1. Ti₂ZrNbGe₂Si₆ (C222), +1.6% biaxial strain in the (010) plane, other dimensions held: DFT-r2SCAN (remark: doubtful) strain energy 7.498 meV per atom
2. W2TeO9 (P4/mmm), +2% biaxial strain in the (001) plane: LAK strain energy 20.44 meV per atom, average in-plane stress (σxx + σyy)/2 (tensile > 0) 11.79 GPa
3. ZrSiO₄ (Imm2), +1.2% shear strain between [100] and [001]: rigid-ion Morse (force field) strain energy 0.166 meV per atom, σ_shear 0.178 GPa
4. Ba₂SnPbO₆ (Fm3̄m), +0.8% biaxial strain in the (110) plane: CHGNet 0.3.0 (machine-learned potential) strain energy 1.064 meV per atom, average in-plane stress (σxx + σyy)/2 (tensile > 0) 1.344 GPa
5. ordered Ga₁.₅Al₀.₅O₃ (Cm), -1.5% biaxial strain in the (010) plane: GFN1-xTB (tight binding) strain energy 3.848 meV per atom, average in-plane stress (σxx + σyy)/2 (tensile > 0) -3.768 GPa
6. Fe₇Ni (P6̄m2), -1% uniaxial strain along [0001]: EAM (force field) strain energy 0.328 meV per atom, longitudinal stress in uniaxial tension (+) or compression (−) -0.796 GPa
7. InGaAl₂O₆ (R3), +4.5% uniaxial strain along [1-100], other dimensions held: DFT-PBE strain energy 20.60 meV per atom, longitudinal stress in uniaxial tension (+) or compression (−) 13.73 GPa
8. MoFeAl₆ (C2/m), +1.2% biaxial strain in the (100) plane: MACE-MPA-0 (machine-learned potential) strain energy 3.534 meV per atom, average in-plane stress (σxx + σyy)/2 (tensile > 0) 3.237 GPa
9. Mg₂AsCl (R3m), +1.5% uniaxial strain along [0001]: DFT-PBE strain energy 0.346 meV per atom, longitudinal stress in uniaxial tension (+) or compression (−) 0.288 GPa
10. rock salt ZrN, -1% biaxial strain in the (001) plane: PET-MAD-S 1.6 (machine-learned potential) strain energy 4.059 meV per atom, average in-plane stress (σxx + σyy)/2 (tensile > 0) -5.542 GPa
11. Sc₂Ni₂Sn (P4/mbm), +1.5% uniaxial strain along [001], other dimensions held: PET-OMAD-S (machine-learned potential) strain energy 1.492 meV per atom, longitudinal stress in uniaxial tension (+) or compression (−) 1.903 GPa
12. Ni₄AgCuSn₂ (R3̄m), +1.6% biaxial strain in the (0001) plane, other dimensions held: PET-OMat-S (machine-learned potential) strain energy 7.135 meV per atom, average in-plane stress (σxx + σyy)/2 (tensile > 0) 4.872 GPa